wurtzite AlN with Y on 4.17% of the cation sites (stress-free, one quasi-random Al46Y2N48 cell) was studied in PBEsol (remark: the same calculation in r2SCAN+rVV10 missed its lab check), where its ordinary component of the high-frequency dielectric tensor, E ⊥ c equals 4.70 and its electronic dielectric constant along [0001] equals 4.91. cation-codoped polar orthorhombic ZrO2 containing La (6.25% of cation sites) and Nb (6.25% of cation sites) ((001)-oriented film at -2% biaxial strain, single Zr28La2Nb2O64 special quasirandom structure) was studied in r2SCAN+rVV10, where its average Bader charge of La equals 2.14 e, its average Bader charge of Zr equals 2.68 e, its average Bader charge of Nb equals 2.88 e and its average Bader charge of O equals -1.33 e. the reaction Rh(CH2CHCH2)3* → Rh(CH2CHCH2)2* + CH2CHCH2* on Si-terminated MnP-type RhSi(011) (axes b < a < c) was studied in RPBE//rev-vdW-DF2 (remark: no saddle, and the path may rise further), where its maximum energy along the proposed reaction path, relative to the adsorbed reactant equals 0.19 eV and its E_max(proposed path) − E(gas-phase reactant) equals 0.00 eV. Within HSE06 ΔSCF on r2SCAN+rVV10 geometries, a C atom (in C5H5N; bonded to H and 2 C; one of 3 alike) of reacted pyridine (inserted into a surface Si-Si bond) on F-terminated Si(100)-(2×1) (one F per dimer atom) (coverage 0.85 × 10¹⁴ cm⁻²) (remark: other products may be lower) is found to have a C 1s BE (vs. E_vac of the adsorbate-free surface, one-point calibration to experiment) of 290.21 eV. Within RPBE//r2SCAN+rVV10, the reaction HF(g) → HF(surface, split or whole) on HF/In2O3(111) (bixbyite phase, coverage 1.7 nm⁻², clean starting surface) (surface area of 1.78 nm² per cell) (remark: not checked against measurements) is found to have a mean reaction energy between zero coverage and this coverage of -1.42 eV and a ΔE_r averaged over the coverage interval starting at 0.6 nm⁻² and ending at this coverage of -1.38 eV. A C atom (in C12H31N4W; bonded to 3 H and N; 0.6 Å above the adsorbate-free surface's top heavy atom; one of 3 alike) of reacted W(NtBu)2(NMe2)2 (turned into C12H31N4W (with H from the slab, on O)) on amorphous Al2O3 with 7.2 OH groups/nm² (coverage 0.45 × 10¹⁴ cm⁻²) was studied in HSE06 ΔSCF on r2SCAN+rVV10 geometries (remark: not checked against measurements; one small patch, and a learned potential made the glass; the surface is metastable, as it has a lower form; other products may be lower), where its core-level C 1s binding-energy shift (relative to C bonded to 3 H and N in gaseous W(NtBu)2(NMe2)2) equals -0.26 eV. Within transition-state theory on HSE06-D3(BJ)//r2SCAN+rVV10, the reaction O-H* + Mo(NtBu)2(NMe2)2 → O-Mo(NtBu)2(NMe2)* + HNMe2 (Mo(NtBu)2(NMe2)2 = bis(tert-butylimido)bis(dimethylamido)molybdenum) at a full inhibitor layer of bis(dimethylamino)dimethylsilane (bound by SiMe2(NMe2)2 + H* → SiC4H12N* + C2H7N; 2.1 per nm²), less one molecule per cell, on amorphous SiO2 with 4.1 OH/nm² (in-plane cell area 1.45 nm², pressure of the gas 10 Pa) (remark: not checked against measurements; from a constrained structure, not a true saddle; one patch of a glass that a learned potential made; the reference layer relaxed to a lower form; the slab has a lower form; with estimated vibrations) is found to have an Arrhenius activation energy of the surface reaction starting from the adsorbed state at 250 °C of 0.39 eV, a log10 of the surface reaction rate constant relative to the adsorbed state, k in s⁻¹, T = 250 °C of 4.0, a base-10 logarithm of the reverse rate coefficient in s⁻¹ at 250 °C of 5.1 and a log10 of the fraction of impinging molecules that react at 250 °C of -7.2. Within PBEsol, a 2-atom Co cluster on θ-TaN(0001) with a full layer of NH in the sites of the next N (remark: an idealized termination; the same calculation in r2SCAN+rVV10 missed its lab check; reactions weren't searched for, so a lower one may exist) is found to have a ΔE (surface-bond-breaking vs lowest-energy intact configuration) of -1.80 eV. The ligand transfer F* + Si(CH3)4 → CH3* + SiF(CH3)3, which hands CH3 to a top Al atom (originally bonded to 5 F) on α-AlF3 (11-20) (surface area of 1.39 nm² per cell) was studied in r2SCAN+rVV10 (remark: this method missed its lab check on barriers), where its energy barrier from the adsorbed state equals 1.09 eV, its transition-state energy relative to the separated reactants equals 0.40 eV, its activation energy of the reverse reaction, measured from the adsorbed products equals 1.08 eV and its largest cumulative energy rise from any state to a later one on the reaction and desorption pathway equals 1.09 eV. A zinc-for-cadmium substitution in zinc-blende CdTe (electrically neutral) was studied in r2SCAN + T-matrix and Boltzmann transport (remark: this method missed its lab check; a lower structure may have been missed; this charge state may not be the stable one), where its defect density required to reduce the lattice thermal conductivity by 10% at 300 K equals 1.2e+20 per cm³. Within PBEsol, randomly distributed substitutional P on Si sites in orthorhombic TiSi2 (space group Fddd) (defect-to-lattice-site ratio 2.9:100, corresponding to 4% of the silicon positions) is found to have a root mean square deviation (RMSD) of atomic positions from the lattice sites of 0.03 Å and a largest principal strain against the perfect crystal at equal volume (in any cell, uncertain by up to 2 points) of 0.2 %. Si3Ge:Ga (P-4m2, [Ga] = 7.5×10²⁰ cm⁻³, 6.25% of Ge sites) (ordered alloy phase, periodic dopants in the neutral charge state, undoped r2SCAN lattice vectors, spin-orbit effects omitted) was studied in HSE06 on r2SCAN geometries (remark: not checked against measurements), where its energy of the conduction valley at 0.33 of the way from Γ to Z relative to the band edge (undoped host) equals 0.179 eV and its change on doping in the energy of the conduction valley at 0.33 of the way from Γ to Z relative to the band edge equals -0.014 eV. tetragonal LaPd2Si2 (space group I4/mmm) (structure optimized with r2SCAN) was studied in HSE06 + Boltzmann transport with a constant mean free path (remark: the same calculation in r2SCAN missed its lab check), where its low-field ordinary Hall constant at 295 K for a field applied along the a direction (positive if hole-like) equals 1.67 ×10⁻¹⁰ m³/C, its normal Hall coefficient at 295 K in a weak magnetic field parallel to c (negative for n-type conduction) equals -1.53 ×10⁻¹⁰ m³/C and its ordinary Hall effect (OHE) coefficient averaged over orientations at 295 K (weak field, negative for electrons) equals 0.600 ×10⁻¹⁰ m³/C. Within HSE06 on r2SCAN geometries, a Ga atom (bonded to 4 O; 2.57 Å from the defect) at an O vacancy holding two H (charge +2; as one H on metal and a hydroxyl; the missing O was bonded to 2 Ga and 1 Zn; nearest metals Ga at 1.7 Å, Ga at 2.1 Å, Zn at 2.2 Å, Zn at 3.3 Å and Zn at 3.5 Å) in amorphous oxide of Ga and Zn in the atomic ratio 1:1 (remark: such values missed their lab check; a learned potential made the glass) is found to have a ⁷¹Ga QCC (C_Q) of -16.9 MHz. Within rev-vdW-DF2, the loss of one H atom from adsorbed CH3OH to the Co/Si-terminated CoSi2(110) surface, leaving CH2OH* and H* is found to have a C–H distance in the transition state, breaking bond of 1.42 Å, a magnitude of the imaginary frequency at the transition state in the rigid-slab approximation of 642 cm^-1, a q_Bader(ads) at the TS of -0.29 e and a ZPE(TS) − ZPE(reactant state) of -0.15 eV. Within r2SCAN+rVV10, one H2 molecule in amorphous Al3O3N (at one cell's bottleneck, in a ring of 4 Al, 1 N and 3 O atoms, centred 0.94 Å from the nearest atom of the undisturbed glass, closest contact H to O 1.60 Å) (remark: a learned potential made the glass; bonds of the glass change; for the intact gas, which may also react with the glass) is found to have a jump distance of 3.2 Å, a largest net host-atom displacement for the hop across the barrier of 0.3 Å, a diffusion barrier of that individual hop from its less stable site, with coarser settings of 0.77 eV and a diffusion barrier of that individual hop from its more stable site, with coarser settings of 1.77 eV. Within r2SCAN+rVV10 on rescaled r2SCAN geometries, HfN (space group Fm-3m) is found to have an enthalpy of formation of -2.01 eV/atom. In experiments on HfN (Fm-3m), the formation enthalpy is -88.2 kcal/mol (B1, 298 K). Within r2SCAN with a full core hole, an O atom (neighbours Zn at 1.99 Å (which has 4 O), Zn at 2.04 Å (5 O), Zn at 2.05 Å (5 O), In at 2.14 Å (5 O); 3.56 Å from the defect) at an O vacancy (charge 0; the missing O was bonded to 2 In and 2 Zn; nearest metals In at 1.7 Å, Zn at 2.3 Å, In at 2.5 Å, Zn at 2.6 Å and Zn at 3.1 Å) in amorphous oxide of In and Zn in the atomic ratio 1:3 (remark: such values missed their lab check; a learned potential made the glass; it may ionize in a larger cell; includes a lasting rearrangement of the glass) is found to have an oxygen K-edge absorption threshold shift ΔE relative to the same atom in the absence of the defect of -0.28 eV and a ΔE_centroid (O K-edge XAS, relative to the same atom without the defect) of 0.13 eV. Within rev-vdW-DF2, the reaction Rh(C2H4)(Cp)* → Rh(Cp)* + C2H4* on Rh(211) is found to have a Rh–C distance in the transition state, breaking bond of 2.33 Å, a magnitude of the imaginary frequency at the transition state in the rigid-slab approximation of 82 cm^-1, a q_Bader(ads) at the TS of -0.21 e and a ZPE(TS) − ZPE(reactant state) of -0.11 eV. monoclinic P21/c Hf0.5Zr0.5O2 with 6.25% cation-site Ga doping and 1.56% of O sites vacant for charge compensation (+2% biaxial strain relative to the polar phase's (001) plane, lowest-energy orientation for this phase, one Hf15Zr15Ga2O63 SQS cell) was studied in r²SCAN (remark: not checked against measurements), where its shortest cell edge in the pseudocubic setting equals 5.137 Å, its intermediate-length cell edge in the pseudocubic setting equals 5.139 Å and its largest of the three pseudocubic cell lengths equals 5.369 Å. cubic Ru (space group Fm-3m) ([111] tensile deformation with full transverse and shear relaxation) was studied in r²SCAN (remark: past the first instability in r2SCAN), where its strain energy at 20% tensile strain equals 604.5 meV atom⁻¹, its strain energy at 22.5% tensile strain equals 707.5 meV atom⁻¹ and its strain energy at 25% tensile strain equals 807.1 meV atom⁻¹. Within r²SCAN, a Ga atom (bonded to 4 O; 2.54 Å from the defect) at an O vacancy (charge +2; the missing O was bonded to 2 In and 1 Ga; nearest metals In at 2.2 Å, Ga at 2.5 Å, Zn at 3.2 Å, Zn at 3.3 Å and In at 3.3 Å) in amorphous In-Ga-Zn oxide (In:Ga:Zn = 5:1:6) (remark: not checked against measurements; a learned potential made the glass; includes a lasting rearrangement of the glass; without the cell's charged background, about 0.2 eV higher per unit of positive charge; with the core hole its sign may differ) is found to have an initial-state Ga 1s core-level shift (CLS) from the mean Ga binding energy in the defect-free film of 0.18 eV and an initial-state chemical shift of the Ga 1s XPS binding energy from the same atom's defect-free value of -0.03 eV. Within LDA, Hf0.5Zr0.5O2, tetragonal, S.G. P42/nmc, 6.25% of cation sites occupied by Ti (fully relaxed Hf15Zr15Ti2O64 supercell, one special quasi-random structure) (remark: the same calculation in r2SCAN+rVV10 missed its lab check; the cell is held, and may deform if free; functionals disagree widely) is found to have a mean strain-clamped static permittivity, electronic plus ionic of 50.1, a smallest principal static relative permittivity, strain-clamped of 20.2, an intermediate principal static dielectric constant (strain-clamped) of 62.4 and a highest principal static relative permittivity at constant strain of 67.6. A nitrogen interstitial defect in beta-Ga2O3 was studied in r²SCAN, where its Q_Bader(N), q = +3 equals 0.52 e, its Q_Bader(N), q = +2 equals 0.30 e, its Q_Bader(N), q = +1 equals -0.20 e, its Q_Bader(N), q = 0 equals -0.55 e and its Q_Bader(N), q = -1 equals -0.98 e. Within LAK on r2SCAN geometries, an O atom (bonded to 1 In, 1 Ga and 2 Zn; 2.47 Å from the defect) at an O vacancy holding two H (charge 0; as two H on metals; the missing O was bonded to 4 In; nearest metals In at 2.1 Å, In at 2.3 Å, In at 2.3 Å, In at 2.5 Å and Zn at 3.5 Å) in reduced-density amorphous InGaZnO4 (ρ = 5.53 g cm⁻³) (remark: such values missed their lab check; a learned potential made the glass; the structure isn't a minimum in HSE06) is found to have a NQCC C_Q for ¹⁷O of 3.08 MHz. Within ωB97M(2)//PBE0-D3(BJ), the gas-phase reaction As(NMe2)3 → As(NMe2)2 + NMe2 (remark: not checked against measurements) is found to have a bond dissociation enthalpy at 298 K of 250.0 kJ/mol. the gas-phase DEA channel CH3CHFCH3 + e⁻ → CH3CHF + CH3⁻ (parent molecule: 2-fluoropropane) was studied in PBE0-D3(BJ)//ωB97X-D3(BJ) (remark: not checked against measurements), where its thermodynamic threshold (T = 0 K) equals 3.82 eV. Within r²SCAN, the (0001) I2 intrinsic stacking fault in hexagonal GaP (space group P6_3mc) (with a periodicity of 51 Å) (remark: not checked against measurements) is found to have a calculated E_g without the fault of 1.741 eV. Within harmonic transition-state theory on r2SCAN+rVV10//rev-vdW-DF2, NbI5* + Si* → NbI4* + SiI* on Si-terminated NbSi2(10-12) (remark: the same calculation in rev-vdW-DF2 missed its lab check on barriers; only an estimate, as no saddle converged) is found to have a log10(k_f/s⁻¹) at 200 °C, per site at unit coverages of 5.7, a log10(k_f/s⁻¹) at 300 °C, per site at unit coverages of 7.0 and a log10(k_f/s⁻¹) at 400 °C, per site at unit coverages of 7.8. Within LAK on r2SCAN geometries, an O atom (bonded to 1 In and 2 Ga; 3.71 Å from the defect) at an O vacancy (charge 0; the missing O was bonded to 1 In and 2 Ga; nearest metals In at 1.4 Å, Ga at 2.0 Å, Ga at 2.5 Å, Zn at 3.5 Å and Ga at 3.5 Å) in a-InGaZnO (In:Ga:Zn = 2:3:1) (remark: such values missed their lab check; a learned potential made the glass) is found to have a NQCC C_Q for ¹⁷O of 3.33 MHz. Within LAK on r2SCAN geometries, an O atom (bonded to 2 Ga and 1 Zn; 2.74 Å from the defect) at an O vacancy (charge 0; the missing O was bonded to 1 In and 3 Ga; nearest metals Ga at 1.4 Å, Ga at 1.5 Å, Ga at 2.4 Å, In at 2.4 Å and Ga at 3.2 Å) in a-InGaZnO (In:Ga:Zn = 1:3:2) (remark: such values missed their lab check; a learned potential made the glass) is found to have a NQCC C_Q for ¹⁷O of -5.55 MHz. Within rev-vdW-DF2, a 5-atom Rh cluster on bare wurtzite ZnO(10-10) (unreacted with the surface) (remark: the same calculation in r2SCAN+rVV10 missed its lab check; the flat form isn't level) is found to have an energy of the heaped or upright form less the flat-lying form of 0.08 eV.